compound, symmetry, case, method, remark, result
hexagonal lanthanum oxide, -, "Moᵢ diffusion, q=+6", HSE, -, migration barrier (within the (0 0 1) plane) 1.62 eV
ordered Mg₀.₇₅Hg₀.₂₅Se, "P-43m, no. 215", "missing magnesium atom, in the growth that favours it most", r²SCAN+rVV10 with HSE06 band edges, -, formation energy with Fermi level in mid gap 1.91 eV
Ca4MgS5, Immm, "(010) surface, ending in Ca4MgS5 over Ca4MgS5, from the bulk band edges", r²SCAN, -, electron affinity 2.1 eV
rutile tin dioxide, -, defect pair of a missing tin atom and substitutional tantalum on the tin site, HSE, Ta_Sn–v_Sn(+1) can rearrange into a lower defect; the host may rearrange around Ta_Sn–v_Sn(+1); the host may rearrange around Ta_Sn–v_Sn(0); Ta_Sn–v_Sn can rearrange into a lower defect, transition level above valence band (+1/0) 1.36 eV; transition level below conduction band (+1/0) 1.48 eV
dmitryivanovite (monocalcium aluminate), -, "substitutional lanthanum on the calcium site, site 4e at 0.0 0.21 0.13, in the growth that favours it most", r²SCAN with HSE06 band edges, further charges may be stable, formation energy with Fermi level at valence band top (charge +1) -4.29 eV
Sr₆TiO₈, "Fm-3m, no. 225", substitutional lithium on the strontium site, r²SCAN with HSE06 band edges, -, unpaired electrons (charge +1) 0.00; unpaired electrons (charge 0) 1; unpaired electrons (charge -1) 0.00
Cu₂Mn₃O₈(110) surface, "C2/m, no. 12", terminated by O over O and Cu, r²SCAN+U, -, surface energy 1.2 J/m²
SrZn₂N₂(0001) surface, "P-3m1, no. 164", terminated by Zn over N, r²SCAN, -, outer atoms move out from slab middle (Zn) -0.07 Å
SrCoRuO6, P312, "(11-20) surface, ending in half a plane of O over half a plane of O and O, from the bulk band edges", r²SCAN+U, -, ionization energy 5.8 eV
Sr₂Au₃InGe₄(001) surface, "P-4m2, no. 115", "terminated by half a layer of Ge over Sr and, on the other side, terminated by half a layer of Ge over AuIn", r²SCAN, -, mean surface energy 1.05 J/m²; mean tensile surface stress averaged over directions 0.1 N/m
Bi₀.₇₅Eu₀.₂₅VO₄, "I4₁/amd, no. 141", random alloy, r²SCAN, -, mean nearest neighbour distances (Bi–O) 2.44 Å; mean nearest neighbour distances (Eu–O) 2.42 Å
potassium neodymium tungstate(010) surface, "C2/m, no. 12", terminated by Nd over 2 O and W, r²SCAN, -, outer atoms move out from slab middle (Nd) -0.54 Å